Simulation summary

HfScZnAl3 [R3m] / LDA (VWN) (remark: doubtful: it includes the strain energy of another functional's geometry) / ΔH_mix relative to Sc2ZnAl3 (R-3m) and Hf2ZnAl3 (R-3m): 19.80 meV atom⁻¹